Computed values

| Crystal | Symmetry | Case | Method | Remark | Enthalpy of formation [eV/atom] |
|---|---|---|---|---|---|
| MnVO3-II | - | - | r2SCAN+U | - | -2.29 |
| tetragonal Sc4PdAg3 | P4/mmm | - | r2SCAN | - | -0.42 |
| HfxCr1−xSe2 (x = 0.952) | P-3m1 | random solid solution | r2SCAN+rVV10 | - | -1.50 |
| Cu2ZnGeTe3.75S0.25 | I-4 | random solid solution | r2SCAN+rVV10 | - | -0.22 |
| tetragonal ThNi2B2C | I4/mmm | - | r2SCAN | - | -0.51 |
| W0.75Ta0.25S2 | R3m | random alloy | r2SCAN+rVV10 | - | -0.98 |
| Pt(Te1−xSx)2 (x = 0.76) | P-3m1 | random solid solution | r2SCAN+rVV10 | - | -0.40 |
| triclinic AlTiO3 | P1 | - | r2SCAN+U | - | -3.24 |
| NixCu1−xWO4 (x = 0.625) | P2/c | random solid solution | r2SCAN+U | - | -1.86 |
| rhombohedral MgWO3(TeO3) | R3 | - | r2SCAN+rVV10 | - | -2.06 |
| SrZrxSn1−xO3 (x = 0.125) | I4/mcm | random solid solution | r2SCAN | The cell didn't keep the structure that is given, since the atoms of one kind of site moved 0.38 Å together and its atoms lie 0.29 Å (rms) from their sites, so its values are those of a distorted form | -2.62 |
| CuGaxB1−xS2 (x = 0.5) | I-42d | random solid solution | r2SCAN | - | -0.55 |
| orthorhombic Sc3RuC4 | Immm | - | r2SCAN | - | -0.59 |
| tetragonal MgIr2O6 | P42/mnm | - | r2SCAN | - | -1.35 |
| PtTeSe4 | C2/m | - | r2SCAN+rVV10 | - | -0.16 |
| LaVxTi1−xO3 (x = 0.125) | P21/c | random solid solution | r2SCAN+U | - | -3.54 |